DFT results

With GFN1-xTB (tight binding), we obtain for monoclinic Si7Ge [Cm, #8] a mixing enthalpy (reference states: Si and Ge, both in space group P63/mmc) of -50.13 meV atom⁻¹.